Computed values

AsO2V [C2/m, #12] was studied in r²SCAN+U, where its total magnetic moment per atom equals 0.00 μ_B/atom.
Ga16Rh7Sc6 [Fm-3m, #225] was studied in r²SCAN, where its distance between the nearest rhodium and gallium atoms equals 2.52 Å and its distance between the nearest scandium and gallium atoms equals 2.83 Å.
Within r²SCAN+rVV10, GeLa4SbTe2 [P2/m, #10] is found to have a 5s-projected local density of states at the Fermi level per eV per tellurium atom of 0.002 and a 5p-projected local density of states at the Fermi level per eV per tellurium atom of 0.051.
Within r²SCAN, FeIrSc [Imma, #74] is found to have a G-modulus of 77.8 GPa, a Young's modulus E of 203 GPa, a lateral contraction ratio ν of 0.30, a mass density of 10.4 g cm⁻³, a bulk modulus under hydrostatic loading of 171 GPa and a universal anisotropy index A^U of 0.50.
Within r²SCAN, Au6BaSr2 [P6/mmm, #191] is found to have a n(Ba 5p) per atom summed over filled states of 6.0, a mean energy of the filled barium 5p states measured from the Fermi level of -13.80 eV, a n(Au 5d) per atom summed over filled states of 9.8 and a mean energy of the filled gold 5d states measured from the Fermi level of -4.44 eV.
Within r²SCAN, TmMgSn [I4/mmm] is found to have a bulk elastic modulus of 64 GPa.
AlCeH2Ir [P6_3/mmc, #194] was studied in r²SCAN, where its maximum ρλ over the transport axes equals 26.6 ×10⁻¹⁶ Ω m².
Sr2AlS8O28 [P21/c] was studied in r²SCAN, where its n(Al 3p) per atom summed over filled states equals 0.8, its mean energy of the filled aluminum 3p states measured from the Fermi level equals -6.99 eV, its n(S 3p) per atom summed over filled states equals 1.3, its mean energy of the filled sulfur 3p states measured from the Fermi level equals -6.41 eV, its n(O 2p) per atom summed over filled states equals 4.8 and its mean energy of the filled oxygen 2p states measured from the Fermi level equals -2.98 eV.